Calculated properties

AuMgO$_{2}$ [Cmmm], at 600 K
functional: DFT (r2SCAN)
frequency below which heat is carried in 100 nm grains (50%): 99 cm-1
frequency below which heat is carried in 100 nm grains (90%): 305 cm-1

MnNdSbO [P4/nmm], at 600 K
functional: DFT (r2SCAN)
frequency below which heat is carried in 100 nm grains (50%): 70 cm-1
frequency below which heat is carried in 100 nm grains (90%): 348 cm-1

TiCrAsO$_{6}$ [P-31c], at 600 K
functional: r2SCAN+U
frequency below which heat is carried in 100 nm grains (50%): 111 cm-1
frequency below which heat is carried in 100 nm grains (90%): 290 cm-1

FeMnSbO$_{6}$ [P4$_{2}$nm], at 600 K
functional: r2SCAN+U
frequency below which heat is carried in 100 nm grains (50%): 114 cm-1
frequency below which heat is carried in 100 nm grains (90%): 286 cm-1

PtMnS$_{4}$ [C2/m], at 600 K
functional: r2SCAN+rVV10
frequency below which heat is carried in 100 nm grains (50%): 87 cm-1
frequency below which heat is carried in 100 nm grains (90%): 155 cm-1

ordered Sr$_{0.5}$Ca$_{0.5}$AgAs [P-3m1], at 300 K
functional: DFT (r2SCAN)
frequency below which heat is carried in 100 nm grains (50%): 56 cm-1
frequency below which heat is carried in 100 nm grains (90%): 113 cm-1

RuSrSbO$_{6}$ [P312], at 600 K
functional: DFT (r2SCAN)
frequency below which heat is carried in 100 nm grains (50%): 78 cm-1
frequency below which heat is carried in 100 nm grains (90%): 260 cm-1

AlVAsO6 [P42nm], at 300 K
functional: r2SCAN+U
frequency below which heat is carried in 100 nm grains (50%): 156 cm-1
frequency below which heat is carried in 100 nm grains (90%): 364 cm-1

MgMnB2O5 [P-1], at 300 K
functional: r2SCAN+U
frequency below which heat is carried in 100 nm grains (50%): 96 cm-1
frequency below which heat is carried in 100 nm grains (90%): 277 cm-1

GaCo$_{2}$Ta$_{2}$Sb [I-42d], at 300 K
functional: DFT (r2SCAN)
frequency below which heat is carried in 100 nm grains (50%): 87 cm-1
frequency below which heat is carried in 100 nm grains (90%): 176 cm-1

Li$_{2}$Si$_{2}$O$_{5}$ [Ccc2], at 600 K
functional: DFT (r2SCAN)
frequency below which heat is carried in 100 nm grains (50%): 101 cm-1
frequency below which heat is carried in 100 nm grains (90%): 411 cm-1

CuCs$_{2}$F$_{4}$ [Cmce], at 300 K
functional: DFT (r2SCAN)
frequency below which heat is carried in 100 nm grains (50%): 35 cm-1
frequency below which heat is carried in 100 nm grains (90%): 244 cm-1

Cr$_{3}$Sr$_{2}$O$_{8}$ [P-1], at 600 K
functional: r2SCAN+U
frequency below which heat is carried in 100 nm grains (50%): 77 cm-1
frequency below which heat is carried in 100 nm grains (90%): 255 cm-1

BaRbPS$_{4}$ [Pnma], at 300 K
functional: r2SCAN+rVV10
frequency below which heat is carried in 100 nm grains (50%): 31 cm-1
frequency below which heat is carried in 100 nm grains (90%): 220 cm-1

Ce3CdAlS7 [P63], at 600 K
functional: DFT (r2SCAN)
frequency below which heat is carried in 100 nm grains (50%): 34 cm-1
frequency below which heat is carried in 100 nm grains (90%): 99 cm-1

BeZnSe$_{2}$ [I-42d], at 600 K
functional: DFT (r2SCAN)
frequency below which heat is carried in 100 nm grains (50%): 65 cm-1
frequency below which heat is carried in 100 nm grains (90%): 167 cm-1

Sr4BiNTe [I4mm], at 600 K
functional: r2SCAN+rVV10
frequency below which heat is carried in 100 nm grains (50%): 47 cm-1
frequency below which heat is carried in 100 nm grains (90%): 348 cm-1

NbCoSn [F-43m], at 300 K
functional: DFT (r2SCAN)
frequency below which heat is carried in 100 nm grains (50%): 115 cm-1
frequency below which heat is carried in 100 nm grains (90%): 204 cm-1

InTaO4 [Pnc2], at 600 K
functional: DFT (r2SCAN)
frequency below which heat is carried in 100 nm grains (50%): 79 cm-1
frequency below which heat is carried in 100 nm grains (90%): 257 cm-1

In2GaVO6 [R3], at 600 K
functional: r2SCAN+U
frequency below which heat is carried in 100 nm grains (50%): 79 cm-1
frequency below which heat is carried in 100 nm grains (90%): 209 cm-1

CoMg$_{5}$O$_{6}$ [C2/m], at 600 K
functional: r2SCAN+U
frequency below which heat is carried in 100 nm grains (50%): 162 cm-1
frequency below which heat is carried in 100 nm grains (90%): 424 cm-1

RhYBa$_{3}$O$_{6}$ [R-3c], at 600 K
functional: DFT (r2SCAN)
frequency below which heat is carried in 100 nm grains (50%): 71 cm-1
frequency below which heat is carried in 100 nm grains (90%): 235 cm-1

OsLi$_{4}$H$_{6}$ [R-3c], at 300 K
functional: DFT (r2SCAN)
frequency below which heat is carried in 100 nm grains (50%): 66 cm-1
frequency below which heat is carried in 100 nm grains (90%): 187 cm-1

CdS [R3m], at 300 K
functional: r2SCAN+rVV10
frequency below which heat is carried in 100 nm grains (50%): 50 cm-1
frequency below which heat is carried in 100 nm grains (90%): 111 cm-1